Simulation summary

compound  system  functional  remark  result
MgCp2 adsorbed on bare α-Al2O3(0001)  molecular adsorption, coverage 0.73 nm⁻²  r²SCAN+rVV10  not checked against measurements; partly dissociated, with a bond stretched by over 18%  adsorption energy (negative if bound) -3.57 eV
initially bare (110) surface of rutile SnO2 after exchanging 3.1 oxygen atoms per square nanometer for 2 chlorine atoms apiece  A = 1.29 nm² per surface cell  r²SCAN+rVV10  sensitive to the slab's thickness  mean Bader charge (added Cl bonded to 2 Sn) -0.55 e; mean Cl-Sn bond length (added Cl bonded to 2 Sn) 2.485 Å
(21-30)-plane 180° domain wall of wz-Al0.167Ga0.833N  IDB*-type boundary kinked every 2½ cells, advancing by displacement of its kinks, a single 216-site random arrangement  r²SCAN+rVV10  -  lattice constant a (of a single domain) 3.164 Å; lattice constant c (of a single domain) 5.145 Å
adsorbate-free β-Si3N4(10-10)  etch step CH3Cl(g) → CH3 (on 1 N) + Cl (on 1 Si), with the surface's N-Si parted (CH3Cl breaking its C-Cl bond), 1.32 nm² slab model  transition-state theory on rev-vdW-DF2//r²SCAN+rVV10  not checked against measurements  log10 of the rate constant of crossing the barrier in s⁻¹ (from the adsorbed state, 25 °C) 4.1; log10 of the rate constant of crossing the barrier in s⁻¹ (from the adsorbed state, 250 °C) 7.5; log10 of the rate constant of crossing the barrier in s⁻¹ (from the adsorbed state, 600 °C) 9.3